DFT results

[r2SCAN+D4+SOC] C6H6N2O2Te (P-1), P = 1.5 GPa: calculated band gap = 2.2 eV
[SevenNet-l3i5 (machine-learned potential)] IrCo3Pt (R3m) (remark: without LO-TO splitting): highest Γ-point phonon frequency = 305 cm^-1
[HSEsol] Pt2Cu7 (Immm): calculated band gap = 0.0 eV
[OFR2] NbCoSn (P-62m) (remark: doubtful: it includes the strain energy of another functional's geometry): formation energy = -0.1 eV/atom